Computed values

Ba2PdIrO6 (I4/m)
functional: r2SCAN + spin-orbit coupling
MCA constant: 13.2 MJ/m³
magnetocrystalline energy: 12 meV per magnetic atom

Ca2Au2Bi (Cmmm), 197Au Mössbauer spectrum
functional: r2SCAN+rVV10
Mössbauer quadrupole splitting of gold: 3.04 mm/s
main component Vzz of the EFG tensor at Au: 28.2 ×10²¹ V/m²
η of the EFG at Au: 0.29

SrMg2IrGa (P4/mmm)
functional: r2SCAN
main component Vzz of the EFG tensor at Ir: -15.7 ×10²¹ V/m²
η of the EFG at Ir: 0.00
magnitude of the Ir quadrupole coupling constant: 310 MHz
highest zero-field quadrupole resonance frequency of the Ir nuclei: 155 MHz

a-Zr0.3333O0.6667, chromium on the zirconium site (CrZr)
functional: HSE06
remark: this method failed its lab check; a learned potential made the glass
CTL standard deviation across sites, (0/-1), relative to E_VBM: 0.27 eV
CTL standard deviation across sites, (-1/-2), relative to E_VBM: 0.43 eV

RbHg2InCl8 (P-1)
functional: r2SCAN+rVV10
magnitude of the Hg quadrupole coupling constant: 428 MHz
highest zero-field quadrupole resonance frequency of the Hg nuclei: 218 MHz

Yb3Si5 contact on indium arsenide (110)
functional: r2SCAN
interfacial energy: -0.14 J/m²

Cu2HgGeTeSe3 (Cm)
functional: GW (G0W0 from HSE06)
calculated lowest direct bandgap: 0.58 eV

Sr3IrCu (Pmmn), iridium-193 Mössbauer spectra
functional: r2SCAN
Mössbauer quadrupole splitting of iridium: 1.61 mm/s
main component Vzz of the EFG tensor at Ir: 10.2 ×10²¹ V/m²
η of the EFG at Ir: 0.33

Fm-3m YN(100) on P-4m2 AlInP2(001) [zincblende (100)]
functional: r2SCAN+rVV10 with HSE06 band edges
remark: this method missed its lab check
barrier height for holes going from the film to the substrate: -0.51 eV

Fe5CoRh2 (I4/mmm)
functional: r2SCAN + spin-orbit coupling
Rh orbital moment for magnetization along the c axis: 0.061 Bohr magnetons
Co orbital moment for magnetization along the a axis: 0.068 Bohr magnetons
Rh orbital moment for magnetization along the a axis: 0.063 Bohr magnetons

ML antimony telluride contacted by antimony (01-12)
functional: r2SCAN+rVV10
interlayer distance: 3.347 Å

Ag2Mo2O7 (P-1), Cd on Ag's site, site 2i at 0.23 0.73 0.54, in equilibrium with the phases into which the crystal would decompose
functional: r2SCAN with HSE06 band edges
remark: further charges may be stable
formation energy with the Fermi level at midgap: 0.57 eV

Fe5Pt4 (I4/mmm)
functional: r2SCAN + spin-orbit coupling
Pt orbital moment for magnetization along the c axis: 0.067 Bohr magnetons
Pt orbital moment for magnetization along the a axis: 0.083 Bohr magnetons

(Fe0.25In0.75)2O3 (R-3c), statistically disordered mixed crystal
functional: r2SCAN+U
net spin moment ms: 0.00 μB/atom

a-Bi2O3-ZrO2 (42.9 mol% Bi2O3, balance ZrO2)
functional: r2SCAN
remark: a learned potential made the glass
low-frequency dielectric constant: 25.610

cubic Hf3N4 (I-43d), Nb on Hf's site
functional: r2SCAN with HSE06 band edges
(0/+) charge transition level above the VBM: 1.91 eV
(0/+) charge transition level below the CBM: 0.04 eV